DFT results

With r²SCAN, we obtain for As1 Cd4 Hg2 Mg2 Te7 (space group P1) (middle pair) a unit-cell edge length a of 9.117 Å, a length of lattice vector b of 9.140 Å, a c-axis length of 14.50 Å and a shortest As–As distance of 6.542 Å. Calculations on Ta2NbAl9 (space group I4/mmm) with r2SCAN+rVV10 yield an electronic density of states near the Fermi level (within about 0.4 eV) of 0.157 states/eV per atom. Calculations on the (100) facet of Cu1 Pt1 Zr4 (space group I422) (slab thickness = 10.0 Å) with HSE06 yield a calculated electronic band gap of 0.00 eV. With PBEsol, we obtain for Pt substituting for Ru (Pt_Ru) in Pu1 Ru2 (space group Fd-3m) (1 out of 16) (remark: doubtful) an electronic density of states near the Fermi level (within about 0.4 eV) of 2.244 states/eV per atom, a spin polarisation in the vicinity of the Fermi level of 61.53 %, a total magnetic moment per cell of 32.66 Bohr magnetons and a maximum spin magnetic moment on a single atom of 4.601 Bohr magnetons. With HSE06, we obtain for the (110) surface of Ta3W4Mo (space group P4/mmm) (9.0 Å film) (remark: doubtful: it includes the strain energy of another functional's geometry) a γ_surf of 3.31 J/m². With LDA, we obtain for HfTiSe4 (space group P2/m) an electronic density of states near the Fermi level (within about 0.4 eV) of 0.292 states/eV per atom. Calculations on Ta substituting for Ca (Ta_Ca) (next to 6 Ge) in Ca1 Ge1 In1 (space group P63/mmc) (1 out of 12) with PBEsol yield a substitution energy E_sub of 3.35 eV. With r²SCAN, we obtain for Cu1 Pd1 Sn1 (space group P4/nmm) (remark: doubtful) an electronic density of states near the Fermi level (within about 0.4 eV) of 0.444 states/eV per atom. With r2SCAN+rVV10, we obtain for Bi1 Ge1 Sb1 Te4 (space group Cm) an electron effective mass m* of 0.25 m₀. With r²SCAN, we obtain for the (10-10) facet of Ga4 Ge2 In3 (space group P-62m) (slab thickness = 18.8 Å) an average nearest-neighbour interatomic distance of 2.774 Å, a film thickness t from the outermost nuclear positions of 17.58 Å and a shortest interatomic distance of 2.610 Å. With vdW-DF3-opt2, we obtain for Pd substituting for Hg in HgO (space group P3221) (1 in 12) a calculated max. energy gap near EF of 0.346 eV and a calculated energy gap between occupied and unoccupied states of 0.346 eV. As measured, undoped HgO (Pnma) has a band gap of 2.21 eV (300 K). With r²SCAN, we obtain for a neutral vacancy on the Ni sublattice (V_Ni) (next to 10 Ni and 2 Sn) in Ni5 Sn1 (space group R32) (cell size N_atoms = 24) (remark: doubtful) a total magnetic moment per cell of 7.095 Bohr magnetons. With HSE06, we obtain for ordered Zn0.5Cd2.5BPO7 (space group P1) a calculated electronic band gap of 4.10 eV. Calculations on a neutral Al-on-Ag antisite (Al_Ag) (next to 9 Ag and 3 Al) in Ag3 Al1 (space group C2/c) (cell size N_atoms = 32) with PBEsol yield an electronic density of states near the Fermi level (within about 0.4 eV) of 0.271 states/eV per atom. With PBEsol, we obtain for Hf1 Mo1 N4 Ti2 (space group P-3m1) an electronic density of states near the Fermi level (within about 0.4 eV) of 0.486 states/eV per atom. With HSE06, we obtain for Ge1 Nb2 O6 (space group Cc) a formation enthalpy of -2.39 eV atom⁻¹. With PBEsol, we obtain for the (11-20) surface of MgLa2SnO6 (space group R-3) (5.7 Å film) an EA of 3.12 eV. Calculations on Ge substituting for Si (Ge_Si) (8-fold site) in Ru5 Si3 (space group Pbam) (1 out of 12) with r²SCAN yield a unit-cell edge length a of 5.252 Å, a length of lattice vector b of 9.805 Å, a c-axis length of 4.023 Å, an average nearest-neighbor distance at the 8-coordinate dopant site of 2.495 Å and a volume change per atom of 0.686 %. With HSE06, we obtain for a neutral Y-on-Zn antisite in YIrZn (space group Cmcm) (36-atom cell) an electronic density of states near the Fermi level (within about 0.4 eV) of 0.383 states/eV per atom. Calculations on the (010) facet of C1 Ti1 V2 (space group Cmcm) (slab thickness = 13.0 Å) with r²SCAN yield an average nearest-neighbour interatomic distance of 2.221 Å, a film thickness t from the outermost nuclear positions of 11.99 Å and a shortest interatomic distance of 2.160 Å. With r²SCAN, we obtain for a neutral P-on-As antisite (P_As) (site 4 of 4) in Al4 As4 B3 P3 (space group R3m) (cell size N_atoms = 56) a mean outward relaxation of the nearest neighbours around the defect of -0.069 Å and a greatest distance moved by any host atom of 0.069 Å. Calculations on ordered SnS1.5Se0.5 (space group C2) with HSE06 yield a calculated max. energy gap near EF of 2.745 eV and a calculated energy gap between occupied and unoccupied states of 2.745 eV. Calculations on Cr1 O4 W1 (space group Cmmm) with HSE06 (remark: not the ground state) yield an electronic density of states near the Fermi level (within about 0.2 eV) of 0.082 states/eV per atom, a spin polarisation in the vicinity of the Fermi level of 22.55 % and a maximum spin magnetic moment on a single atom of 2.615 Bohr magnetons. Calculations on Mn substituting for Si in Cr3Si (space group Pm-3n) (1 in 8) with PBEsol yield an electronic density of states near the Fermi level (within about 0.4 eV) of 0.765 states/eV per atom, a spin polarisation in the vicinity of the Fermi level of 1.70 %, a total magnetic moment per cell of 1.803 Bohr magnetons and a maximum spin magnetic moment on a single atom of 1.292 Bohr magnetons.